Calculated properties

AuSc, (110)-oriented film, ca. 14 Å thick, outermost scandium exchanged for titanium by optB88-vdW -> E_vac − E_F 3.93 eV
(10-10)-oriented RhHfAs surface in P-62m, t_film = 5.7 Å by GGA-PBEsol -> E_vac − E_F 3.89 eV
BaSrCu2Si2, (11-20) film, about 8 Å thick, with La for the outermost Ba by vdW-DF3-opt2 -> E_vac − E_F 3.69 eV
(010)-oriented Ag5Au7 surface in C2/m, t_film = 13.0 Å by GGA-PBEsol -> E_vac − E_F 4.83 eV
(100)-oriented AlCu2Ni surface in I-4m2, t_film = 9.1 Å by HSE -> E_vac − E_F 4.44 eV
(010)-oriented MoZr2HfC4 surface in C2/m, t_film = 8.1 Å by HSE -> E_vac − E_F 3.30 eV
Cr3C in Pnma, (010) surface, 16.5 Å film by HSE12s -> E_vac − E_F 4.41 eV
Mg3SnSe4 in I-42m, (100) surface, 9.2 Å film by r²SCAN -> E_vac − E_F 5.49 eV